{"formula": "C10H2CuF12O4", "sg": "P-1", "xc": "optPBE-vdW", "largest spin moment on one atom [μB]": 0.565}
{"formula": "ZrTiTe6", "sg": "P-1", "xc": "HSE06+D3(BJ)", "density of states within about 0.4 eV of the Fermi level [states/eV per atom]": 0.236}
{"formula": "Ag6Cu", "sg": "C2/m", "xc": "PET-MAD-S 1.6 (machine-learned potential)", "volume [Å³/atom]": 17}
{"formula": "Mg3ZnSTe3", "sg": "R3m", "xc": "DFT (r2SCAN)", "density [g/cm³]": 3.901, "mean distance to the nearest neighbour [Å]": 2.614, "lattice constant a [Å]": 4.357, "mean distance from the Mg site to its 4 nearest neighbours [Å]": 2.684}
{"formula": "cubic SrVO3", "sg": "Pm-3m", "case": "+2.25% shear strain between [110] and [001]", "xc": "vdW-DF2", "density of states within about 0.2 eV of the Fermi level [states/eV per atom]": 0.402, "spin polarisation near the Fermi level [%]": 47.15, "largest spin moment on one atom [μB]": 0.775, "energy relative to the unstrained cell [meV/atom]": 2.190, "shear stress [GPa]": 2.483}
{"formula": "Pt2Ni3Al5", "sg": "P2/m", "xc": "DFT-PBEsol", "density of states within about 0.2 eV of the Fermi level [states/eV per atom]": 0.354}
{"formula": "CsInBiH", "sg": "P3m1", "case": "(0001) in-plane biaxial strain of +1%", "xc": "sX-LDA", "remark": "doubtful: the gap is so narrow that the bands may be crossed or inverted", "calculated smallest direct gap [eV]": 0.081}
{"formula": "Mg2Hg3ZnS6", "sg": "P3m1", "case": "at p = 2 GPa", "xc": "mBJ", "hole mass (harmonic mean over directions) [m_e]": 0.576}
{"formula": "ZrIr7", "sg": "Fm-3m", "xc": "PET-OMat-S (machine-learned potential)", "shear modulus (Hill average) [GPa]": 177.4, "Young's modulus (Hill average) [GPa]": 442.4, "elastic constant C11 [GPa]": 465.8, "elastic constant C12 [GPa]": 204.2, "elastic constant C44 [GPa]": 217.6, "Poisson's ratio (Hill average)": 0.247}
{"formula": "TeBr3", "sg": "Cm", "xc": "PBEsol+D3", "hole mass (harmonic mean over directions) [m_e]": 2.082}
{"formula": "Au5Cd", "sg": "P-62m", "xc": "DFT (LDA)", "density of states within about 0.2 eV of the Fermi level [states/eV per atom]": 0.267}
{"formula": "Ba2RuFeO6", "sg": "P4/mmm", "case": "P4/mmm atomic arrangement with 33% mixed pairs", "xc": "DFT (r2SCAN)", "density [g/cm³]": 6.790, "mean distance to the nearest neighbour [Å]": 2.140}
{"formula": "V2RhNi", "sg": "P4/mmm", "xc": "DFT-PBEsol", "lowest optical phonon at the zone centre (negative if imaginary) [cm⁻¹]": 128.1}
{"formula": "CoNi7Si2Ge2", "sg": "Pm", "case": "(010) in-plane biaxial strain of -1%", "xc": "DFT (r2SCAN)", "lattice constant a [Å]": 5.015, "lattice constant b [Å]": 3.736, "lattice constant c [Å]": 7.031, "density [g/cm³]": 8.461, "mean distance to the nearest neighbour [Å]": 2.314, "shortest distance from Ge to its first shell of neighbours [Å]": 2.312}
{"formula": "C6H6S4", "sg": "P2_1", "xc": "rVV10", "calculated smallest direct gap [eV]": 1.127}
{"formula": "CaBi2TiO6", "sg": "R3", "case": "at p = 16 GPa", "xc": "hybrid DFT (HSE06)", "volume [Å³/atom]": 12}
{"formula": "Cs2MgI4", "sg": "P2_1/m", "xc": "hybrid DFT (HSE06)", "calculated band gap [eV]": 4.7}
{"formula": "Mn3PtPdNi7", "sg": "Pmmm", "xc": "DFT-PBEsol", "density [g/cm³]": 10.40, "mean distance to the nearest neighbour [Å]": 2.489, "lattice constant a [Å]": 3.644, "lattice constant b [Å]": 3.661, "lattice constant c [Å]": 10.49, "mean distance from the Mn site to its 12 nearest neighbours [Å]": 2.548}
{"formula": "C12H10CuN12", "sg": "P-1", "case": "(001) in-plane biaxial strain of +0.75%", "xc": "r2SCAN+D3(BJ)", "longest distance from H to its first shell of neighbours [Å]": 1.083, "strain normal to the (001) plane [%]": -0.700}
{"formula": "C2H8ClNOGe", "sg": "P-1", "case": "at 4.5 GPa", "xc": "DD-RSH-CAM", "calculated band gap [eV]": 7.4}
{"formula": "Ti3Pd2NiGa2Al", "sg": "Amm2", "xc": "DFT-PBEsol", "volume [Å³/atom]": 15}
{"formula": "Pb4Sn2Se5Te", "sg": "P3m1", "case": "at p = 6 GPa", "xc": "optB88-vdW", "volume [Å³/atom]": 28}
{"formula": "Pb2BiNbO6", "sg": "R3", "xc": "r2SCAN+rVV10", "density [g/cm³]": 8.596, "mean distance to the nearest neighbour [Å]": 2.123, "lattice constant a [Å]": 5.940, "lattice constant c [Å]": 15.41, "mean distance from the Pb site to its 3 nearest neighbours [Å]": 2.418}
{"formula": "Hf2Te3OCl4", "sg": "Cm", "xc": "evGW0@r2SCAN", "calculated band gap [eV]": 2.5}
{"formula": "MgAg2SnSe4", "sg": "I-42m", "case": "(110) in-plane biaxial strain of +1.5%", "xc": "DFT-PBEsol", "energy relative to the unstrained cell [meV/atom]": 2.484, "mean in-plane stress, positive in tension [GPa]": 1.058}
{"formula": "Co2Pt3Ni3", "sg": "Pm", "xc": "PET-OMat-S (machine-learned potential)", "lowest optical phonon at the zone centre (negative if imaginary) [cm⁻¹]": 94.98}
{"formula": "Hg2Cd3Te5", "sg": "R3m", "case": "(11-20) in-plane biaxial strain of +1%", "xc": "BLYP+D3(BJ)", "energy relative to the unstrained cell [meV/atom]": 1.004, "mean in-plane stress, positive in tension [GPa]": 0.536}
{"formula": "WAs2", "sg": "Cmc21", "xc": "LAK", "remark": "doubtful: it includes the strain energy of another functional's geometry", "energy relative to the C2/m structure [meV/atom]": 57.47}
{"formula": "Mg3BeZn2S6", "sg": "Cm", "xc": "PET-OMAD-S (machine-learned potential)", "bulk modulus [GPa]": 66}
{"formula": "TiRuNi3Al3", "sg": "Amm2", "case": "+1.6% uniaxial strain along [100]", "xc": "r2SCAN+rVV10", "calculated band gap [eV]": 0.0}
{"formula": "ScTiIr2", "sg": "P4/mmm", "xc": "r2SCAN-L", "calculated band gap [eV]": 0.0}
{"formula": "Fe2Rh8Zn2SnPb3", "sg": "I4/mmm", "case": "+0.8% uniaxial strain along [001]", "xc": "DFT-PBEsol", "volume [Å³/atom]": 15}